Computed values

V3Zn6Al2Ga [No. 12]; PBEsol; V/N: 13.5 Å³/atom